GGA-PBEsol run on Cd2Sn2AsP3 [C2, no. 5] finished: E_mix (ref. CdSnP2 and CdSnAs2, both I-42d) = 2.430 meV/atom
LDA run on CdSnAsP [I2_12_12_1, no. 24] (remark: doubtful: it includes the strain energy of another functional's geometry) finished: E_mix (ref. CdSnP2 and CdSnAs2, both I-42d) = 3.931 meV/atom